Within r²SCAN+rVV10, MoCl5 on an otherwise clean Mo(110) surface (coverage 0.89 per nm², intact) (remark: at best metastable, as a reacted form is lower in r2SCAN+rVV10) is found to have a d_min(Cl_ads-Mo_surf) of 2.41 Å, a shortest bond length between adsorbate Mo and surface Mo of 2.58 Å and a maximum change in Mo–Cl bond length upon adsorption of 0.359 Å. the Cl_O defect in a-In-Ga-Zn-O with a cation ratio of In:Ga:Zn = 2:1:1 (at an O site originally bonded to Ga at 1.84 Å, Zn at 1.86 Å, In at 2.14 Å) was studied in r2SCAN (remark: a learned potential made the glass; not checked against measurements; one site in one model; includes a lasting rearrangement of the glass), where its ΔE for filling V_O with ½Cl2 (q = 0 → +1, E_F = E_CBM, negative if favorable) equals -2.73 eV and its ΔE for filling V_O with ½Cl2 (q = +2 → +1, E_F = E_CBM, negative if favorable) equals -1.82 eV. wurtzite ZnO with Sr on 4.17% of the cation sites (stress-free, one quasi-random Zn46Sr2O48 cell, single domain) was studied in r²SCAN+rVV10 (remark: not checked against measurements), where its elastic stiffness C11 equals 200 GPa, its elastic stiffness C12 equals 128 GPa, its elastic stiffness C13 equals 115 GPa, its elastic stiffness C33 equals 206 GPa and its elastic stiffness C44 equals 34 GPa. MoO2Cl2 adsorbed on a full inhibitor layer of 1-octanethiol (bound by OctSH + OH* → C8H17S* + H2O; 4.5 per nm²) on amorphous Al2O3 with 7.2×10¹⁴ OH/cm² (1.11 nm² cell, gas at 10 Pa) was studied in transition-state theory on rev-vdW-DF2//r²SCAN+rVV10 (remark: not checked against measurements; one patch of a glass that a learned potential made; the slab has a lower form; with estimated vibrations), where its log10 of the equilibrium fractional coverage by the intact molecule at 400 °C, ignoring reactions equals -11.0. the gas-phase dissociative ionization e⁻ + GaCl2(NMe3) → GaCl(NMe3)⁺ + Cl + 2 e⁻ was studied in ωB97M-V//ωB97X-D3(BJ) (remark: not checked against measurements), where its E_th (thermochemical, 0 K) equals 10.34 eV. Within ωB97M-V//ωB97X-D3(BJ), gaseous HfOI (name: iodooxohafnium) (remark: not checked against measurements) is found to have an ionization energy without geometry relaxation of 7.53 eV, an adiabatic ionisation energy of 7.46 eV and an adiabatic electron affinity E_ea of 2.07 eV. The reaction N-AlEt2* + N2H4 → N-AlEt(NHNH2)* + C2H6 (co-reactant's ligand exchange; following N-H* + AlEt3 → N-AlEt2* + C2H6; the grafted Al is bonded to one N and one NH2 of the surface) on AlN(10-10), with one NH2 on each top Al and one H on each top N (0.93 nm² cell) was studied in r²SCAN+rVV10 (remark: this method missed its lab check on barriers), where its forward reaction barrier from the adsorbed state equals 1.38 eV, its ΔE‡ measured from the infinitely separated reactants equals 0.84 eV and its reverse barrier height with respect to the products in their adsorbed state equals 2.00 eV. Within LC-ωPBE-D3(BJ)/SMD//B3LYP-D4, hydrolytic Si–O cleavage facilitated by aqueous H2PO4⁻ in a Si(OSiH3)(OH)2-OSiH3 cluster representing SiO2 (3 further explicit waters, etchant at 1 mol/L, associative path) (remark: this method missed its lab check; in ωB97M-V/SMD it lies below a neighboring minimum, so is no barrier from that side) is found to have a TS2 free energy referenced to the free reactants (H-transfer step, T = 25 °C) of 52.7 kJ mol⁻¹. One impact of a neutral 25 eV He atom on bare (100) face of W (incident along the normal, on a line that passes 1.19 Å from W at the top and 1.11 Å from W 1.5 Å below the top, slab at 0 K) was studied in r²SCAN molecular dynamics (remark: one trajectory, not a mean), where its maximum depth d_max of He below the topmost host atom (negative above it) equals 0.70 Å, its smallest projectile–W internuclear distance during the collision equals 1.05 Å and its maximum recoil energy of any W target atom equals 1.35 eV. the gas-phase dissociative electron attachment e⁻ + MoO2Et → Mo(O)Et + O⁻ was studied in ωB97M-V//ωB97X-D3(BJ) (remark: not checked against measurements), where its E_th (thermochemical, 0 K) equals 5.18 eV. Within rev-vdW-DF2, the band of the antisymmetric Hf-O stretch of O bonded to three Hf (mixed with the skeletal bend at Hf bonded to seven O; one mode per cell) at the reacting site after the step HfCl4 → HfCl3* + Cl* on (-111)-oriented monoclinic HfO2 with a bare surface (1.3 nm² cell) (remark: such values missed their lab check in r2SCAN+rVV10; the product may have lower forms) is found to have a harmonic vibrational frequency of 678 1/cm. rutile TiO2 with 1 Ti replaced by Mg and 1 oxygen vacancy in a supercell of 8 formula units (lowest arrangement found, (110) film clamped to the lattice of RuO2, space group P1, the ideal rutile cell's axes a ≤ b) was studied in PBEsol on r²SCAN+rVV10 geometries (remark: this method missed its lab check; for one orientation of the dopants), where its ε_∞ along a equals 6.23, its high-frequency dielectric constant along b equals 6.27 and its high-frequency dielectric constant along c equals 6.79. Within HSE06, Mg/Nb co-doped tetragonal ZrO2 (P42/nmc) with 3.12% Mg and 6.25% Nb on the cation sites (stress-free, one quasi-random Zr29Nb2MgO64 cell) (remark: not checked against measurements) is found to have a calculated band gap (counting any defect levels) of 5.09 eV. Within ωB97M-V//PBE0-D3(BJ), the gas-phase reaction Al(nPr)3 → AlH(nPr)2 + propene (remark: not checked against measurements) is found to have a ΔH(298 K) of reaction of 114.2 kJ mol⁻¹, a reaction Gibbs free energy at 298 K and 1 bar of 61 kJ mol⁻¹, a reaction Gibbs free energy at 500 K and 1 bar of 22 kJ mol⁻¹ and a reaction Gibbs free energy at 700 K and 1 bar of -17 kJ mol⁻¹. Within r²SCAN-D4//PBE0-D3(BJ), the gas-phase reaction AsH3 + NH3 → AsH2(NH2) + H2 (remark: not checked against measurements) is found to have a ΔH(298 K) of reaction of 54.9 kJ mol⁻¹. Within PBE0-D3(BJ), the gas-phase reaction cyclo[C(CH3)CH2CH2CH2CH] → cyclo[C(CH3)CHCH2CHCH] + H2 (remark: not checked against measurements) is found to have an enthalpy change for the reaction at 298 K of 114.2 kJ mol⁻¹ and a Δ_rS(298 K, 1 bar) of 116 J/(mol K). ZrO2:Mg (Pca2₁, 3.12% cation-site substitution, 1.56% of O sites vacant for charge balance) ((001) film at +3% biaxial strain, one quasi-random Zr31MgO63 cell, uniform polarization reversal with oxygen crossing the cation planes, through Pbcm) was studied in LDA (remark: not checked against measurements), where its polarisation switching barrier equals 124.6 meV per formula unit, its E_reversed − E_initial (dopants fixed in place) equals 0.0 meV per formula unit and its c-axis spontaneous polarization, half the polarization change on switching equals 68.6 μC cm⁻². the reaction Ru(EtCp)* → Ru(cyclo[C(CH2CH2)CHCHCHCH])* + H* on Ru(10-11) was studied in harmonic transition-state theory on optB88-vdW//rev-vdW-DF2 (remark: the same calculation in rev-vdW-DF2 missed its lab check on barriers), where its log10 k_f(200 °C) in s⁻¹ equals 6.1, its log10 k_f(300 °C) in s⁻¹ equals 7.2, its log10 k_f(400 °C) in s⁻¹ equals 7.9 and its log10 k_b (s⁻¹ per site, unit coverages) at 300 °C equals 6.1. Within rev-vdW-DF2, an ordered monolayer of the thiol C4H10S (R-SH → RS* + ½ H2, R = butyl) on unmodified silver (111) (remark: not checked against measurements; without the metal adatoms that real thiolates bind; a small difference, which magnifies errors) is found to have a differential reaction energy per molecule from 3.97 to 4.63 molecules/nm² (negative = favorable) of -0.9 eV and a differential reaction energy per molecule from 4.63 to 5.56 molecules/nm² (negative = favorable) of -0.7 eV. Within rev-vdW-DF2, one P atom filling a single Sc vacancy 0.2 Å beneath the Al/Sc-terminated (111) facet of Al3Sc (P relaxes off the site) (remark: this method missed its lab check on pure metals) is found to have a ΔE_sub (P from PH3(g) − 3/2 H2(g), Sc to Sc(s)) of 1.40 eV and a segregation energy relative to the equivalent site 4.9 Å below the surface (negative if this site is favored) of -0.93 eV. Within r2SCAN, an H atom (neighbours Zn at 1.64 Å (which has 3 O), Zn at 1.78 Å (4 O); nearest O at 2.50 and 2.72 Å) at an O vacancy holding one H (charge 0; as H on metal; the missing O was bonded to 1 Ga and 2 Zn; nearest metals Ga at 1.8 Å, Zn at 1.9 Å, Zn at 2.1 Å, Zn at 2.8 Å and Zn at 3.8 Å) in InGaZnO4 in a low-density amorphous state at 5.24 g/cm³ (remark: not checked against measurements; a learned potential made the glass; it may ionize in a larger cell; this form is never the stable one in HSE06) is found to have a ¹H Fermi contact hyperfine coupling of 104 MHz, a principal value of A(¹H) with the smallest magnitude of 98.0 MHz, a principal ¹H hyperfine coupling constant of intermediate magnitude of 100 MHz and a ¹H hyperfine coupling tensor principal component (largest in magnitude) of 115 MHz. wz-Al0.83Sc0.17N with a cation-site La concentration of 8.33% (stress-free, one quasi-random Al36Sc8La4N48 cell) was studied in r²SCAN+rVV10, where its average QTAIM atomic charge of Al equals 2.49 e, its average QTAIM atomic charge of La equals 1.78 e, its average QTAIM atomic charge of Sc equals 1.88 e and its average QTAIM atomic charge of N equals -2.33 e. Within rev-vdW-DF2//r²SCAN+rVV10, tricarbonyl(2,3-dimethylbutadiene)ruthenium adsorbed on a full inhibitor layer of ethanol (bound by EtOH → C2H5O* + ½ H2; 6.7 per nm²) on pristine (100) surface of TiN (1.78 nm² cell) (remark: not checked against measurements) is found to have an adsorption energy of the intact molecule, negative when bound of -0.38 eV. Within LAK on r²SCAN geometries, an O atom (bonded to 3 In and 1 Zn at 1.96 to 2.26 Å) in amorphous 3:1:1 indium-gallium-zinc oxide (defect-free, quenched sample 1) (remark: such values missed their lab check; a learned potential made the glass) is found to have a ¹⁷O quadrupole coupling constant (C_Q) of -2.16 MHz.